First-principles data

Compound & Space group & System & Theory & Remark & Result \\
\hline
Sr4Zn & I4/mmm & - & DFT-r2SCAN & - & formation energy -0.1 eV/atom \\
CoPS & P21/c & - & PBEsol+DMFT & - & largest lasting moment of a d shell in the paramagnet 0.050 μB; largest instantaneous moment of a d shell 1.303 μB \\
CrNi2 & Pnma & - & TM & doubtful: it includes the strain energy of another functional's geometry & formation energy 0.1 eV/atom \\
YCrPt6 & P4/mmm & - & DFT-PBEsol & - & density of states within about 0.2 eV of the Fermi level 1.118 states/eV per atom; spin polarisation near the Fermi level 49.94 %; largest spin moment on one atom 2.638 μB; orbital moment of the most magnetic element 0.137 μB; shear modulus (Hill average) 83.45 GPa; Young's modulus (Hill average) 222.4 GPa \\
TeAsBr & P3m1 & - & rev-vdW-DF2 & - & lowest optical phonon at the zone centre (negative if imaginary) 78.10 cm⁻¹ \\
GeSi12C & R3m & +1.5% biaxial strain in the (0001) plane, other dimensions held & GFN1-xTB (tight binding) & doubtful: the gap is so narrow that the bands may be crossed or inverted & computed band gap 0.1 eV \\
TiMoGe & Pnma & +1% uniaxial strain along [010] & DFT-PBEsol & - & density of states within about 0.4 eV of the Fermi level 0.547 states/eV per atom; energy relative to the unstrained cell 0.716 meV/atom; uniaxial stress, positive in tension 1.572 GPa \\
FeNi7B4 & Cmm2 & - & r2SCAN+rVV10 & - & density of states within about 0.4 eV of the Fermi level 0.632 states/eV per atom; spin polarisation near the Fermi level -18.79 %; largest spin moment on one atom 2.522 μB \\
PdGaSn & R3m & - & PET-OMat-S (machine-learned potential) & - & lowest optical phonon at the zone centre (negative if imaginary) 64.68 cm⁻¹ \\
Sc3B2N5 & I-4m2 & - & DFT-HSE06 & - & computed smallest direct gap 1.872 eV \\
SrNi2Sn2 & I4/mmm & - & DFT-HSE06 & - & density of states within about 0.2 eV of the Fermi level 0.465 states/eV per atom \\
MnIr2 & C2/m & - & MACE-MPA-0 (machine-learned potential) & not the ground state; without LO-TO splitting & highest zone-center phonon frequency 206 cm-1 \\
PtNi7 & Cmmm & - & DFT-PBEsol & - & volume 11 Å³/atom \\
Nb3Cr & C2/m & - & r2SCAN-L & - & density of states within about 0.2 eV of the Fermi level 1.036 states/eV per atom; mean Fermi velocity 4.022 10⁵ m/s \\
ordered Sr0.5Ca0.5PdAl2Si & C2 & - & DFT-r2SCAN & - & lattice constant a 5.910 Å; lattice constant b 11.00 Å; lattice constant c 5.876 Å; density 4.394 g/cm³; mean distance to the nearest neighbour 2.645 Å; β of the conventional cell 92.90 ° \\
Ba2Sr2PbGeS8 & Pm & - & PET-OMAD-S+D3(BJ) (machine-learned potential) & - & volume 26 Å³/atom \\
SnPdTe3Se & P3m1 & +0.75% biaxial strain in the (0001) plane & DFT-PBEsol & - & density of states within about 0.2 eV of the Fermi level 0.453 states/eV per atom; energy relative to the unstrained cell 0.755 meV/atom; mean in-plane stress, positive in tension 0.605 GPa \\
Li & Fm-3m & - & RPA@r2SCAN & doubtful: it includes the strain energy of another functional's geometry & energy relative to the bcc structure -9.92 meV/atom \\
SrB2O3F2 & P31m & - & LDA (VWN) & - & computed band gap 7.1 eV \\
Y2Ni4AlGe3 & P-4m2 & +1.5% uniaxial strain along [100] & DFT-r2SCAN & - & volume 16 Å³/atom \\
ordered Hg0.5Zn0.5S0.5Se0.5 & P63mc & - & DFT-r2SCAN & - & onset of strong absorption (10 per μm) 2.421 eV; reflectance at 589 nm 23.61 %; refractive index at 589 nm 2.841; extinction coefficient at 589 nm 0.353; refractive index at 193 nm 2.026; extinction coefficient at 193 nm 1.617 \\
Hf2ZrNi4Sb4 & I-42m & - & MACE-MPA-0 (machine-learned potential) & - & formation energy -0.6 eV/atom \\
ordered In0.4Ga0.2Al0.4As & I-4m2 & on the lattice of In2GaAl2Sb5 & PET-OMAD-S (machine-learned potential) & - & bulk modulus 20 GPa \\
GdTe2 & P4/nmm & -1% uniaxial strain along [001] & DFT-PBEsol & - & spin polarisation near the Fermi level -65.64 %; largest spin moment on one atom 6.732 μB; energy relative to the unstrained cell 0.898 meV/atom; uniaxial stress, positive in tension -1.020 GPa \\